Q: What does PBEsol on HSE06 bands with spin–orbit coupling give for SnSi2 [I41/amd]?
A: The electron mobility at 300 K (in the basal plane) is 2003 cm²/(V s), the electron mobility at 300 K (normal to the strained plane) is 2003 cm²/(V s), the hole mobility at 300 K (mean over directions) is 4020 cm²/(V s), the hole mobility at 300 K (in the basal plane) is 4038 cm²/(V s), the hole mobility at 300 K (in the strained plane, on average) is 4011 cm²/(V s) and the hole mobility at 300 K (normal to the strained plane) is 4038 cm²/(V s).